| Compound | Symmetry | System | Method | Result |
|---|---|---|---|---|
| tetragonal Ba2 Br2 Mg1 S2 | I4/mmm | - | DFT-PBEsol | lowest zone-center optical phonon frequency (negative if imaginary) 47.63 cm^-1; mean electronic dielectric constant ε_∞ 4.452; static refractive index n(0) averaged over directions 2.110; extraordinary minus ordinary refractive index -0.023 |
| MgCd5S2Te4 | P3m1 | at 6 GPa | HISS | lowest zone-center optical phonon frequency (negative if imaginary) 13.73 cm^-1 |
| orthorhombic LaYO₃ | - | +2.4% biaxial (001) strain at constant perpendicular cell length | DFT-r2SCAN | lowest zone-center optical phonon frequency (negative if imaginary) 62.37 cm^-1; mean electronic dielectric constant ε_∞ 4.215; static refractive index n(0) averaged over directions 2.053 |
| tetragonal Be2 S4 Se1 Zn3 | I4̄m2 | - | PBE0 | lowest zone-center optical phonon frequency (negative if imaginary) 73.74 cm^-1 |